First-principles data

When an O atom (neighbours Ga at 1.94 Å (which has 5 O), In at 2.28 Å (6 O), In at 2.33 Å (5 O), Zn at 2.34 Å (5 O), In at 2.43 Å (6 O)) in non-crystalline InGaZnO4 (sample 6, generated by quenching, no defect introduced, smeared by 1 eV, energy axis anchored to the peak position measured for ZnO) is calculated with r²SCAN with half a core hole (remark: such values missed their lab check; a learned potential made the glass), the oxygen K-edge photoabsorption onset (defined by σ reaching 0.25 Mb) is 531.65 eV, the center of gravity of the O K-edge absorption from 528 to 548 eV is 538.23 eV, the location of the 1st of 3 maxima in the O K-edge absorption cross-section is 533.4 eV, the O K-edge NEXAFS peak energy (2nd peak out of 3) is 534.9 eV and the photon energy at the 3rd of 3 O K-edge absorption maxima is 537.8 eV.